Calculated properties

Within r²SCAN, KFeSeS [C2/m] is found to have a magnetic moment of 0.00 μB/atom. Na<sub>5</sub>As<sub>2</sub>H [I4<sub>1</sub>md] was studied in r²SCAN, where its magnetic moment equals 0.00 μB/atom. Within r²SCAN, MgPt [P4/mmm] is found to have a magnetic moment of 0.00 μB/atom. Within r²SCAN, Mg<sub>5</sub>Pd<sub>4</sub>As<sub>3</sub> [P-43m] is found to have a magnetic moment of 0.00 μB/atom. KZnInCl<sub>4</sub> [Pnma] was studied in r²SCAN+rVV10, where its magnetic moment equals 0.00 μB/atom. Within r²SCAN, HfTiH<sub>3</sub> [Cmme] (remark: the magnetic order is undecided) is found to have a magnetic moment of 0.09 μB/atom. Within r²SCAN, Mg2Rh5BeB2 [P4/mbm] is found to have a magnetic moment of 0.00 μB/atom. Within GGA-PBEsol, Li<sub>2</sub>ZnMo<sub>2</sub>N<sub>4</sub> [R3m] is found to have a magnetic moment of 0.00 μB/atom.